Calculated properties

At the RPBE level, a 2-atom Ta cluster on Pt(111) (lowest form found, unreacted with the surface) (remark: the same calculation in r2SCAN+rVV10 missed its lab check) shows a binding energy per atom against isolated adatoms (positive if bound) of -0.47 eV, an energy to detach one atom as an isolated adatom of -0.94 eV, an energy per atom relative to the bulk metal of 0.49 eV and a binding energy per atom against free atoms (positive if bound) of 6.99 eV.